Computed values

- In3AsSe3 (Cm), (511) surface: r²SCAN+rVV10 surface energy σ 0.59 J m-2
- AgDyTe₂ (P4̄2₁m): Boltzmann equation in r²SCAN fraction of the phonon thermal conductivity carried by interband tunneling at 300 K (r2SCAN BTE) 16.00 %, max/min LTC anisotropy at 300 K (DFT-r2SCAN + BTE) 1.01, minimum over directions of the lattice thermal conductivity κl at 300 K from r2SCAN Boltzmann transport 1.01 W/m-K, average frequency-normalised phonon broadening at 300 K at the r2SCAN level 6.1 %, average lattice thermal conductivity at 300 K from the Boltzmann transport equation with r2SCAN 1.01 W/m-K
- SnHgSr (P6₃/mmc), gap: HSE06, wavelength: 207, period: 100, width: 30, height: 150: Meep, on r²SCAN+rVV10 wire grid polarizer contrast ratio at 207 nm 15.6 dB, transmission of the wire grid at 207 nm 31 %
- CoMnGe₄(110) (I4/m): DFT-r2SCAN work function 4.81 eV